| Compound | Space group | Case | Functional | Remark | Surface formation energy [J/m^2] |
|---|---|---|---|---|---|
| WN2 | P-6m2 | (11-20) surface, 4.3 Å film | r²SCAN | - | 3.72 |
| trigonal K₂PtSi₂(112̄0) surface | P3̄m1 | 8.6 Å slab | GGA-PBE | doubtful: the cells may differ in a second way, such as a distortion that only some of them made, so their differences needn't come from the stated change | 0.17 |